DFT results

beta-silicon nitride in #176, Rh(Si), charge -2, spin 3/2, about Cs symmetry, nucleus: N with 2 Si at 1.64 to 1.65 Å and 1 Rh at 2.00 Å, 2.0 Å from the atom with the most spin; r2SCAN on HSE06 geometries; CQ(¹⁴N) -1.23 MHz; atomic spin population (Voronoi partitioning) 0.199 electrons